formula & space group & method & result \\
\hline
Zr$_{3}$Ir$_{2}$PtAl$_{3}$ & P$\bar{6}$2m & r2SCAN & absolute value of eQV_zz/h at the aluminum nucleus 3.77 MHz; highest zero-field quadrupole resonance frequency of the Al nuclei 1.12 MHz \\
ScMoC$_{2}$ & R$\bar{3}$m & r2SCAN & NN Mo–C separation 2.18 Å; NN Sc–C separation 2.29 Å \\